triclinic Al₃BiTe₆ [P1]
functional: r²SCAN+rVV10
volume per atom: 32.8 A^3/atom